Relaxed structures from a DFT study of H2 adsorbed on Mo(321) precovered with 1.8 C6H6 per nm²

They can include metastable forms and reference structures, such as a clean host or a free molecule. Learned potentials proposed many of the starting structures, and made any amorphous part.

A slab (C18H18Mo99), relaxed in rev-vdW-DF2 with the first 45 atoms held:
135
Lattice="13.6343 0 0 -5.9991 12.2436 0 0 0 25" pbc="T T F"
Mo 0 0 6
Mo 2.363 1.36 6
Mo 4.727 2.721 6
Mo 7.09 4.081 6
Mo 9.453 5.442 6
Mo -1.818 6.802 6
Mo 0.545 8.162 6
Mo 2.909 9.523 6
Mo 5.272 10.883 6
Mo 9.271 0.291 6.841
Mo 11.635 1.652 6.841
Mo 0.364 3.012 6.841
Mo 2.727 4.373 6.841
Mo 5.09 5.733 6.841
Mo 7.453 7.093 6.841
Mo -3.818 8.454 6.841
Mo -1.454 9.814 6.841
Mo 0.909 11.175 6.841
Mo 4.908 0.583 7.683
Mo 7.272 1.943 7.683
Mo 9.635 3.304 7.683
Mo -1.636 4.664 7.683
Mo 0.727 6.025 7.683
Mo 3.09 7.385 7.683
Mo 5.454 8.745 7.683
Mo 7.817 10.106 7.683
Mo -3.454 11.466 7.683
Mo 0.545 0.875 8.525
Mo 2.909 2.235 8.525
Mo 5.272 3.595 8.525
Mo 7.635 4.956 8.525
Mo 9.998 6.316 8.525
Mo -1.272 7.677 8.525
Mo 1.091 9.037 8.525
Mo 3.454 10.397 8.525
Mo 5.817 11.758 8.525
Mo 9.817 1.166 9.366
Mo 12.18 2.526 9.366
Mo 0.909 3.887 9.366
Mo 3.272 5.247 9.366
Mo 5.636 6.608 9.366
Mo 7.999 7.968 9.366
Mo -3.272 9.328 9.366
Mo -0.909 10.689 9.366
Mo 1.454 12.049 9.366
Mo 3.089 0.114 10.224
Mo 5.453 1.474 10.213
Mo 7.818 2.836 10.207
Mo 10.179 4.195 10.224
Mo -1.091 5.555 10.213
Mo 1.273 6.917 10.208
Mo 3.634 8.277 10.224
Mo 5.999 9.636 10.213
Mo -5.271 10.998 10.207
Mo 1.114 1.773 11.038
Mo 3.47 3.134 11.038
Mo 8.204 5.855 11.038
Mo -3.074 7.215 11.039
Mo 1.659 9.936 11.039
Mo 4.016 11.296 11.039
Mo 12.379 0.413 11.086
Mo 5.834 4.494 11.086
Mo -0.71 8.575 11.086
Mo 8.018 0.69 11.871
Mo 10.367 2.064 11.924
Mo -0.898 3.418 11.875
Mo 1.474 4.771 11.871
Mo 3.822 6.146 11.924
Mo 6.191 7.499 11.875
Mo 8.564 8.853 11.871
Mo -2.722 10.226 11.924
Mo -0.353 11.58 11.875
Mo 3.69 0.959 12.761
Mo 5.998 2.345 12.767
Mo 8.382 3.75 12.769
Mo 10.78 5.041 12.762
Mo -0.546 6.426 12.769
Mo 1.837 7.83 12.77
Mo 4.235 9.123 12.762
Mo 6.542 10.508 12.768
Mo -4.707 11.911 12.769
Mo 12.897 1.286 13.46
Mo 1.642 2.7 13.531
Mo 6.353 5.368 13.46
Mo 8.731 6.783 13.533
Mo -0.191 9.449 13.461
Mo 2.187 10.865 13.534
Mo 3.979 3.922 13.624
Mo -2.566 8.002 13.625
Mo 4.524 12.085 13.624
Mo 8.47 1.702 14.248
Mo 1.929 5.776 14.248
Mo -4.617 9.862 14.248
Mo 6.225 0.133 14.322
Mo 10.976 2.87 14.254
Mo -0.318 4.213 14.323
Mo 4.433 6.951 14.253
Mo 6.77 8.296 14.322
Mo -2.112 11.031 14.254
C 2.841 2.949 15.635
C 9.924 7.044 15.639
C 3.383 11.134 15.64
H 3.133 1.917 15.845
C 1.4 3.259 15.848
C 8.482 7.354 15.85
C 3.866 3.954 15.854
H 10.216 6.012 15.855
C -2.686 8.05 15.856
H 3.678 10.104 15.857
C 1.939 11.44 15.85
C 4.403 12.144 15.856
C 9.977 1.283 16.093
C 3.446 5.336 16.091
C -3.107 9.434 16.092
C 7.589 0.587 16.226
H 4.842 3.63 16.228
C 1.054 4.65 16.225
H -1.711 7.727 16.234
C 8.137 8.746 16.225
H 5.379 11.825 16.235
H 0.848 2.462 16.357
H 7.931 6.558 16.362
H 1.391 10.642 16.364
C 8.621 1.566 16.463
H 10.756 1.985 16.463
C 2.092 5.625 16.461
H 4.228 6.036 16.457
C -4.461 9.721 16.462
H -2.324 10.133 16.461
H 6.639 0.751 16.765
H 0.108 4.814 16.769
H 7.189 8.913 16.765
H 8.369 2.52 16.931
H 1.846 6.578 16.935
H -4.709 10.675 16.933
